Calculated properties

[r2SCAN+rVV10] clean Ir(111), surface Ir atom (bonded to 9 Ir, and to Ga of the adsorbate; level with the adsorbate-free surface's top heavy atom; one of 2 alike) beside reacted GaCl3 (split into Cl2Ga (on Ir) and Cl (on Ir)), surface coverage 0.98 nm⁻² (remark: other products may be lower): smallest bond length d(Ir–Ir) = 2.68 Å, length of the longest iridium–iridium bond = 2.79 Å, r(Ir_surf–Ga_ads) = 2.48 Å